| crystal | space group | case | functional | remark | result | experiment |
|---|---|---|---|---|---|---|
| ZnHgSSe | P3m1, #156 | - | HSE | - | calculated energy gap 1.2 eV | - |
| Ni4SiGe3 | Pm | neutral Si vacancy, 32-atom cell | GGA-PBEsol | - | average nearest-neighbor outward relaxation at the defect site 0.068 Å; maximum host-atom displacement Δr_max 0.158 Å | - |
| AgCdSb3 | I4mm, #107 | - | rVV10 | - | enthalpy of formation 0.2 eV atom⁻¹ | - |
| ordered InP0.5As0.5(11-20) | R3m, #160 | film 6.4 angstroms in thickness | PBE+D3(BJ) | - | EA 4.4 eV | - |
| Ga2AlAs3 | P63mc | Zn substituting for Ga (site 2 of 2), 1 in 12 | SevenNet-0 (machine-learned potential) | - | substitutional energy 0.2 eV | - |
| yttrium oxide | R-3c, #167 | - | HSE06@PBE | - | calculated widest band gap in the vicinity of the Fermi level 6.157 eV; calculated HOMO-LUMO gap 6.157 eV | Y2O3 (Ia-3): band gap 5.6 eV (approximate) |
| Te5Se | C2 | (100) surface, 11.7 Å film | HSE06@PBE | - | IP 5.4 eV | - |
| reidite (zirconium silicate) | - | neutral O vacancy (VO), 24 atoms per supercell | r²SCAN | - | average nearest-neighbor outward relaxation at the defect site -0.191 Å; maximum host-atom displacement Δr_max 0.194 Å | - |
| NiSi2 | Fm-3m | Ge substituting for Si, 1 in 16 | GGA-PBEsol | doubtful: it includes the strain energy of another functional's geometry | substitutional energy 0.5 eV | - |
| CoAg2Sn2 | P-6m2, #187 | - | PET-OMat-S (machine-learned potential) | - | enthalpy of formation 0.0 eV atom⁻¹ | - |
| SnCuO2 | P4mm | sheet, 2 layers | PBE+D3 | doubtful | workfunction 4.8 eV | - |
| inverse Heusler Mn2CoSi(110) | - | film 4.0 angstroms in thickness | SevenNet-l3i5 (machine-learned potential) | - | surface formation energy 2.2 J/m^2 | - |